First-principles data

DD-r²SCANH predicts that ordered NaBr0.5Cl0.5 (space group Cmmm) has a computed E_g of 8.13 eV.